Calculated properties

We ran DFT (LDA) on K₂MgSSe₃Zr (space group C2/m) (C2/m order with 44% unlike pairs) (remark: doubtful: it includes the strain energy of another functional's geometry) and found that its formation enthalpy is -1.50 eV/atom.
We ran PBEsol+D3 on Ca₂CuLaSe₄ (space group Cmmm) (remark: doubtful: it includes the strain energy of another functional's geometry) and found that its formation enthalpy is -1.58 eV/atom.
We ran DFT-HSE06 on BrCl₂Cu₃Te₆ (space group P1) and found that its formation enthalpy is -0.22 eV/atom.
We ran DFT-r2SCAN on La2Co2PbGe3Si2 (space group Cm) and found that its formation enthalpy is -0.47 eV/atom.
We ran DFT-r2SCAN on TiTa2NiAl8 (space group Fmmm) (Fmmm order with 80% unlike pairs) and found that its formation enthalpy is -0.28 eV/atom.
We ran PET-OMat-S (machine-learned potential) on AgCuAuSn (space group Pmmm) and found that its formation enthalpy is 0.01 eV/atom.
We ran RPA@r²SCAN on Ba₂CaS₃ (space group P3̄m1) and found that its formation enthalpy is -2.47 eV/atom.
When Ag₂Mo₂O₈Pb (space group R3̄m) is calculated with AM05 (remark: doubtful: it includes the strain energy of another functional's geometry), the formation enthalpy is -1.42 eV/atom.